First-principles data

formula; space group; system; theory; mean nearest-neighbour distance [Å]; distance between the top and bottom atomic planes of the slab [Å]; separation of the closest pair of atoms [Å]
orthorhombic NiRuSi₂; Pmn2₁; (010) slab, 16.4 Å film; r²SCAN; 2.324; 15.16; 2.261